Computed values

HSE03 gives GaGeSb [R-3m, #166] a volume per atom of 27 Å³ per atom.

SCAN+rVV10 predicts that intermetallic Nb4CuAl [I422, #97] has a volume per atom of 16 Å³ per atom.